Computed values

## Ga-site vacancy close to the interface of Si$_{3}$N$_{4}$ on the polar Al$_{0.25}$Ga$_{0.75}$N faces, 5.8 Å into the Al0.25Ga0.75N from interface 1, the metal face, (0001), of Al0.25Ga0.75N against Si3N4, at a site bonded to 4 N
HISS results
remark: one site in one model; the defect moves or rebonds away from this site; the same calculation in HSE06 missed its lab check
transition level above valence band of Al0.25Ga0.75N (+4/+3): 0.64 eV
transition level above valence band of Al0.25Ga0.75N (+3/+2): 1.51 eV
transition level above valence band of Al0.25Ga0.75N (+2/0): 1.51 eV

## substitutional N on the O site near the interface of SiO$_{2}$ on the polar faces of Al$_{0.25}$Ga$_{0.75}$N, 2.5 Å into the amorphous SiO2 from interface 2, the N face, (000-1), of Al0.25Ga0.75N against SiO2, at a site bonded to 2 Si
HSE06 results
remark: one site in one model; this method missed its lab check
transition level above valence band of Al0.25Ga0.75N (+1/0): 1.38 eV
transition level below conduction band of Al0.25Ga0.75N (+1/0): 2.34 eV
transition level above valence band of amorphous SiO2 (+1/0): 2.23 eV
transition level below conduction band of amorphous SiO2 (+1/0): 5.24 eV
transition level above valence band of Al0.25Ga0.75N (0/-1): 2.37 eV
transition level below conduction band of Al0.25Ga0.75N (0/-1): 1.35 eV

## an Al vacancy near the interface of Al2O3 on Al0.25Ga0.75N(0001), 4.1 Å into the Al0.25Ga0.75N from interface 2, the N face, (000-1), of Al0.25Ga0.75N against Al2O3, at a site bonded to 4 N
r²SCAN results
remark: one site in one model; the defect moves or rebonds away from this site; the same calculation in HSE06 missed its lab check
transition level above valence band of Al0.25Ga0.75N (+3/0): 0.26 eV